First-principles data

formula & symmetry & case & theory & remark & result \\
\hline
wurtzite ZnO & P63mc & Cu on Zn's site next to interstitial H, net spin 1 μB at charge +1 and 0 μB at charge 0 & HISS & such barriers missed their lab check, and real ones can be far lower & classical electron-capture energy barrier from the crossing of the configuration-coordinate curves, initial charge +1 0.03 eV; Marcus electron-capture barrier, q = +1 0.02 eV; Marcus barrier height for hole trapping at the defect with charge 0 0.35 eV \\
tetragonal SrTiO₃ & I4/mcm, no. 140 & Re incorporated on the Ti sublattice, spin magnetic moments of 2 and 3 μB in charge states +1 and 0, respectively & HISS & depends on the cell's size; may include a distortion of the host itself; such barriers missed their lab check, and real ones can be far lower & classical electron-capture energy barrier from the crossing of the configuration-coordinate curves, initial charge +1 0.01 eV; Marcus electron-capture barrier, q = +1 0.01 eV; Marcus barrier height for hole trapping at the defect with charge 0 0.78 eV \\
m-HfO₂ & - & oxygen–hafnium divacancy, O site, CN = 3 (Hf), d_avg = 2.08 Å, M = 0 μB (q = -2), 1 μB (q = -3), metastable at q = -2 & DD-r2SCAN & such barriers missed their lab check, and real ones can be far lower & classical electron-capture energy barrier from the crossing of the configuration-coordinate curves, initial charge -2 0.00 eV; Marcus electron-capture barrier, q = -2 0.00 eV \\
rhombohedral LaAlO₃ & R3̄c, no. 167 & Bi incorporated on the Al sublattice, spin magnetic moments of 0 and 1 μB in charge states +2 and +1, respectively & HSE06 & one charge is never the lowest (negative U); such barriers missed their lab check, and real ones can be far lower & classical electron-capture energy barrier from the crossing of the configuration-coordinate curves, initial charge +2 0.16 eV; Marcus electron-capture barrier, q = +2 0.21 eV; classical hole capture barrier at charge +1 from the configuration coordinate diagram 0.78 eV; Marcus barrier height for hole trapping at the defect with charge +1 0.53 eV \\